{"compound": "BaCd2Ge2", "space_group": "Fmmm", "method": "HSE06", "calculated band-gap energy [eV]": 0.00}